When the reaction Ru(C6H6)(chd)* → Ru(cyclo[CH2CHCHCHCHCH])(C6H6)* + H* on Ru(0001) (chd: 1,3-cyclohexadiene) is calculated with harmonic transition-state theory on RPBE//rev-vdW-DF2, the log10 k_b (s⁻¹ per site, unit coverages) at 300 °C is -4.0 and the log10 of the reaction probability per incident gas molecule at 300 °C is -14.0. We ran harmonic transition-state theory on RPBE//rev-vdW-DF2 on decomposition of surface-bound SiH3OC(CH3)(CHC(CH3)(O)) to adsorbed acetylacetonate and adsorbed SiH3 on molybdenum (111) (acac: acetylacetonate) (remark: it probably has a faster way to split; only an estimate, as no saddle converged) and found that its log10 k_b (s⁻¹ per site, unit coverages) at 300 °C is -2.1 and its log10 of the reaction probability per incident gas molecule at 300 °C is 0.0. When the reaction AlH2(N(CH3)3)* → AlH2* + N(CH3)3* on Rh(111) is calculated with harmonic transition-state theory on optB88-vdW//rev-vdW-DF2 (remark: the same calculation in rev-vdW-DF2 missed its lab check on barriers; a bond is so stretched that an adsorbate may be little more than its pieces), the log10 k_b (s⁻¹ per site, unit coverages) at 300 °C is 6.9. We ran harmonic transition-state theory on RPBE//rev-vdW-DF2 on the surface reaction MoO2(a) → MoO(a) + O(a) on the Si termination of tetragonal MoSi2(112) in the presence of 12.1 preadsorbed O atoms per nm² (1.24 nm² cell) (remark: the surface itself rearranges; the layer rearranges into a higher form than its reference, and a lower one may exist; an adsorbed atom has sunk below the surface; the layer has a lower arrangement that the search missed; may include a further rebuilding of the surface; the products may have a lower form, or attract) and found that its log10 k_b (s⁻¹ per site, unit coverages) at 300 °C is 5.3. When cleavage of chlorine from surface-bound SiH3Cl, with SiH3 and Cl both staying adsorbed, on tetragonal WSi2(112) terminated by silicon is calculated with harmonic transition-state theory on RPBE//rev-vdW-DF2, the log10 k_b (s⁻¹ per site, unit coverages) at 300 °C is -3.7 and the log10 of the reaction probability per incident gas molecule at 300 °C is -9.0.